Computed values

r2SCAN run on amorphous Mg0.56Cu0.23P0.21 (remark: a learned potential made the glass; the alloy has partly unmixed; this method failed its lab check) finished: total thermal conductivity (T = 600 K) = 4.40 W/mK
r2SCAN run on amorphous W0.65Al0.06Si0.29 (remark: a learned potential made the glass; some cells are partly ordered; this method failed its lab check) finished: total thermal conductivity (T = 600 K) = 8.66 W/mK
r2SCAN run on amorphous Zr0.63Ti0.27Al0.1 (remark: a learned potential made the glass; this method failed its lab check) finished: total thermal conductivity (T = 600 K) = 9.79 W/mK
r2SCAN run on amorphous Ti0.47Zr0.27Al0.26 (remark: a learned potential made the glass; some cells are partly ordered; this method failed its lab check) finished: total thermal conductivity (T = 600 K) = 8.59 W/mK